First-principles data

Formula & Case & Method & Average Ga–O(ligand) bond length [Å] & Mean Ga–O(aqua) distance [Å] & Number of H-bonds donated by the solute to the outer waters & Total number of HBs accepted from the outer solvating waters \\
\hline
[Ga(HO$_2$)$_3$(H$_2$O)$_2$] in aqueous solution & trigonal bipyramidal, singlet, ligand bound by 3 O, protonated at O ×3; ligand, in any protonation state: peroxide & B3LYP-D4/C-PCM with 12 explicit outer waters & 1.908 & 2.026 & 5 & 6 \\